DFT results

We ran rev-vdW-DF2 on I in place of one Si atom 4.5 Å below the Si-terminated IrSi(011) surface (axes b < a < c) (remark: this method missed its lab check on pure metals; a whole plane shifted sideways, so it may depend on the slab's size) and found that its substitution energy (I taken from gaseous HI minus ½ H2, Si returned to solid Si) is 3.25 eV.
When Cl_Si in ZrSi2(021) (Si termination, depth 5.3 Å) (axes c < a < b) is calculated with rev-vdW-DF2 (remark: this method missed its lab check on pure metals), the substitution energy (Cl taken from gaseous HCl minus ½ H2, Si returned to solid Si) is 1.65 eV.
We ran rev-vdW-DF2 on Mo(111) with one Mo atom 2.5 Å below the surface replaced by Ge (remark: this method missed its lab check on pure metals) and found that its substitution energy (Ge taken from solid Ge, Mo returned to solid Mo) is 0.54 eV and its segregation energy (from the like site 5.2 Å deep, negative if this site is favored) is 0.12 eV.
When Si-terminated hexagonal MoSi2(10-11) with one Mo atom 1.7 Å below the surface replaced by P (phosphorus relaxes away from the ideal site) is calculated with RPBE on rescaled rev-vdW-DF2 geometries (remark: the same calculation in rev-vdW-DF2 missed its lab check on pure metals; metastable, as the impurity lies lower away from the site), the substitution energy (P taken from gaseous PH3 minus 3/2 H2, Mo returned to solid Mo) is 1.99 eV and the segregation energy (from the like site 4.6 Å deep, negative if this site is favored) is -2.36 eV.
We ran r2SCAN+rVV10 on rescaled rev-vdW-DF2 geometries on B in place of one Ti atom 1.3 Å below the Si-terminated C49-TiSi2(021) surface (axes a < c < b, B relaxes off the site) (remark: the same calculation in rev-vdW-DF2 missed its lab check on pure metals; the real surface would probably be partly covered by its own adatoms; a host atom moved far off its site; metastable, as a structure with a displaced host atom lies lower) and found that its substitution energy (B taken from gaseous BH3 minus 3/2 H2, Ti returned to solid Ti) is 2.54 eV.
When Al in place of one Ru atom 4.2 Å below the Al/Ru-terminated RuAl(110) surface is calculated with BEEF-vdW on rescaled rev-vdW-DF2 geometries (remark: the same calculation in rev-vdW-DF2 missed its lab check on pure metals), the substitution energy (Al taken from solid Al, Ru returned to solid Ru) is 0.29 eV.
When Cl in place of one N atom 4.8 Å below the N-terminated ε-TaN(10-11) surface is calculated with r2SCAN+rVV10 on rescaled rev-vdW-DF2 geometries (remark: the same calculation in rev-vdW-DF2 missed its lab check on pure metals), the substitution energy (Cl taken from gaseous HCl minus ½ H2, N returned to gaseous NH3 minus 3/2 H2) is 5.89 eV.
We ran r2SCAN+rVV10 on rescaled rev-vdW-DF2 geometries on W_Al in Al3Ti(110) (Al termination, depth 4.0 Å) (remark: the same calculation in rev-vdW-DF2 missed its lab check on pure metals) and found that its substitution energy (W taken from solid W, Al returned to solid Al) is 1.16 eV.
We ran BEEF-vdW on rescaled rev-vdW-DF2 geometries on Cu(100) with one Cu atom 3.6 Å below the surface replaced by Mo (remark: the same calculation in rev-vdW-DF2 missed its lab check on pure metals) and found that its substitution energy (Mo taken from solid Mo, Cu returned to solid Cu) is 1.83 eV and its segregation energy (from the like site 5.4 Å deep, negative if this site is favored) is 0.09 eV.
We ran rev-vdW-DF2 on Sn in place of one Si atom 1.4 Å below the Si-terminated NiSi2(111) surface (remark: this method missed its lab check on pure metals; metastable, as the impurity lies lower away from the site) and found that its substitution energy (Sn taken from solid α-Sn, Si returned to solid Si) is 1.34 eV and its segregation energy (from the like site 4.6 Å deep, negative if this site is favored) is 0.16 eV.
We ran RPBE on rescaled rev-vdW-DF2 geometries on magnesium replacing one host atom in the outermost plane of the palladium (100) surface (remark: the same calculation in rev-vdW-DF2 missed its lab check on pure metals) and found that its substitution energy (Mg taken from solid Mg, Pd returned to solid Pd) is -1.90 eV and its segregation energy (from the like site 3.9 Å deep, negative if this site is favored) is 0.22 eV.
When B in place of one Si atom 5.0 Å below the Si/Ti-terminated TiSi(210) surface (axes b < c < a) is calculated with BEEF-vdW on rescaled rev-vdW-DF2 geometries (remark: the same calculation in rev-vdW-DF2 missed its lab check on pure metals), the substitution energy (B taken from gaseous BH3 minus 3/2 H2, Si returned to solid Si) is -0.39 eV.
We ran BEEF-vdW on rescaled rev-vdW-DF2 geometries on Mo-doped ferromagnetic Co(0001) (one Co site substituted, 4.0 Å below the surface) (remark: the same calculation in rev-vdW-DF2 missed its lab check on pure metals) and found that its substitution energy (Mo taken from solid Mo, Co returned to ferromagnetic solid Co) is 0.79 eV.
When As in place of one Si atom 2.6 Å below the Si-terminated MnP-type RhSi(011) surface (axes b < a < c) is calculated with BEEF-vdW on rescaled rev-vdW-DF2 geometries (remark: the same calculation in rev-vdW-DF2 missed its lab check on pure metals), the substitution energy (As taken from gaseous AsH3 minus 3/2 H2, Si returned to solid Si) is 0.21 eV and the segregation energy (from the like site 4.2 Å deep, negative if this site is favored) is 0.16 eV.
When Mo in place of one Al atom in the top plane of the Al-terminated Al3Ta(110) surface is calculated with rev-vdW-DF2 (remark: this method missed its lab check on pure metals), the substitution energy (Mo taken from solid Mo, Al returned to solid Al) is 2.16 eV and the segregation energy (from the like site 5.3 Å deep, negative if this site is favored) is 0.54 eV.
When Zn-doped ferromagnetic Ni(111) (one Ni site substituted, 2.0 Å below the surface) is calculated with rev-vdW-DF2 (remark: this method missed its lab check on pure metals), the substitution energy (Zn taken from solid Zn, Ni returned to ferromagnetic solid Ni) is -0.46 eV and the segregation energy (from the like site 4.0 Å deep, negative if this site is favored) is -0.07 eV.
We ran RPBE on rescaled rev-vdW-DF2 geometries on Cl substituting for one Rh atom 2.2 Å beneath the stepped Rh(211) surface (chlorine relaxes away from the ideal site) (remark: the same calculation in rev-vdW-DF2 missed its lab check on pure metals; metastable, as the impurity lies over 1 eV lower away from the site) and found that its substitution energy (Cl taken from gaseous HCl minus ½ H2, Rh returned to solid Rh) is 3.37 eV and its segregation energy (from the like site 4.5 Å deep, negative if this site is favored) is -0.60 eV.
When the Ni_W defect 3.1 Å beneath the Si-terminated surface of tetragonal WSi2(112) is calculated with rev-vdW-DF2 (remark: this method missed its lab check on pure metals), the substitution energy (Ni taken from ferromagnetic solid Ni, W returned to solid W) is 0.80 eV and the segregation energy (from the like site 5.1 Å deep, negative if this site is favored) is -0.53 eV.
We ran RPBE on r2SCAN geometries on Sn on Ta's site in amorphous TaC (mean over sites) (remark: not checked against measurements; a learned potential made the glass) and found that its substitution energy (against bulk Sn and bulk Ta) is 3.77 eV.
When the NiAl(110) slab with one Pt atom substituted at the Al site 2.1 Å below its Al/Ni-terminated surface is calculated with rev-vdW-DF2 (remark: this method missed its lab check on pure metals), the substitution energy (Pt taken from solid Pt, Al returned to solid Al) is 0.77 eV and the segregation energy (from the like site 4.2 Å deep, negative if this site is favored) is 0.15 eV.
We ran rev-vdW-DF2 on Sn in place of one Ru atom in the top plane of the stepped Ru(10-15) surface (remark: this method missed its lab check on pure metals) and found that its substitution energy (Sn taken from solid α-Sn, Ru returned to solid Ru) is -2.34 eV and its segregation energy (from the like site 3.9 Å deep, negative if this site is favored) is -3.02 eV.
When Co substituting for one Ir atom 0.7 Å beneath the stepped Ir(211) surface is calculated with BEEF-vdW on rescaled rev-vdW-DF2 geometries (remark: the same calculation in rev-vdW-DF2 missed its lab check on pure metals), the substitution energy (Co taken from ferromagnetic solid Co, Ir returned to solid Ir) is 0.06 eV and the segregation energy (from the like site 4.6 Å deep, negative if this site is favored) is -0.09 eV.
When substitutional indium on an tantalum site in a-Ta4N5 (mean value over the sites sampled) is calculated with r2SCAN (remark: not checked against measurements; a learned potential made the glass), the substitution energy (against bulk In and bulk Ta) is 3.06 eV.
We ran r2SCAN+rVV10 on rescaled rev-vdW-DF2 geometries on a single Sn-for-Nb substitution 4.1 Å under the terminating Si plane of NbSi2(10-12) (remark: the same calculation in rev-vdW-DF2 missed its lab check on pure metals) and found that its substitution energy (Sn taken from solid α-Sn, Nb returned to solid Nb) is 4.91 eV.
We ran rev-vdW-DF2 on O in place of one Al atom 2.7 Å below the Al-terminated γ-TiAl(110) surface (indices of the four-atom cell, O relaxes off the site) (remark: this method missed its lab check on pure metals) and found that its substitution energy (O taken from gaseous H2O minus H2, Al returned to solid Al) is 0.12 eV and its segregation energy (from the like site 5.5 Å deep, negative if this site is favored) is -0.15 eV.
We ran r2SCAN+rVV10 on rescaled rev-vdW-DF2 geometries on the CoAl(110) slab with one Hf atom substituted at the Co site 2.1 Å below its Al/Co-terminated surface (remark: the same calculation in rev-vdW-DF2 missed its lab check on pure metals; the slab may have a lower magnetic state) and found that its substitution energy (Hf taken from solid Hf, Co returned to ferromagnetic solid Co) is 1.20 eV and its segregation energy (from the like site 4.1 Å deep, negative if this site is favored) is -1.72 eV.
We ran BEEF-vdW on rescaled rev-vdW-DF2 geometries on Al in place of one Si atom 3.2 Å below the Si-terminated Mo3Si(110) surface (remark: the same calculation in rev-vdW-DF2 missed its lab check on pure metals) and found that its substitution energy (Al taken from solid Al, Si returned to solid Si) is 0.24 eV.
We ran BEEF-vdW on rescaled rev-vdW-DF2 geometries on the IrAl(110) slab with one Ni atom substituted at the Al site 2.2 Å below its Al/Ir-terminated surface (remark: the same calculation in rev-vdW-DF2 missed its lab check on pure metals) and found that its substitution energy (Ni taken from ferromagnetic solid Ni, Al returned to solid Al) is 2.24 eV and its segregation energy (from the like site 4.4 Å deep, negative if this site is favored) is -0.02 eV.
When the CoSi(100) slab with one Pt atom substituted at the Co site 0.1 Å below its Co/Si-terminated surface is calculated with BEEF-vdW on rescaled rev-vdW-DF2 geometries (remark: the same calculation in rev-vdW-DF2 missed its lab check on pure metals; the clean slab may be magnetic), the substitution energy (Pt taken from solid Pt, Co returned to ferromagnetic solid Co) is -0.70 eV.
We ran r2SCAN+rVV10 on rescaled rev-vdW-DF2 geometries on the Al3Sc(111) slab with one Ru atom substituted at the Sc site 0.2 Å below its Al/Sc-terminated surface (remark: the same calculation in rev-vdW-DF2 missed its lab check on pure metals) and found that its substitution energy (Ru taken from solid Ru, Sc returned to solid Sc) is 0.41 eV and its segregation energy (from the like site 4.9 Å deep, negative if this site is favored) is -1.25 eV.
We ran r2SCAN+rVV10 on rescaled rev-vdW-DF2 geometries on Ru in place of one Si atom 0.3 Å below the Ni/Si-terminated NiSi(111) surface (axes b < a < c, Ru relaxes off the site) (remark: the same calculation in rev-vdW-DF2 missed its lab check on pure metals; a host atom moved far off its site) and found that its substitution energy (Ru taken from solid Ru, Si returned to solid Si) is 1.58 eV and its segregation energy (from the like site 4.9 Å deep, negative if this site is favored) is -0.97 eV.
When Zn in place of one W atom in the top plane of the W(100) surface is calculated with BEEF-vdW on rescaled rev-vdW-DF2 geometries (remark: the same calculation in rev-vdW-DF2 missed its lab check on pure metals; a whole plane shifted sideways, so it may depend on the slab's size), the substitution energy (Zn taken from solid Zn, W returned to solid W) is -0.96 eV and the segregation energy (from the like site 4.6 Å deep, negative if this site is favored) is -2.44 eV.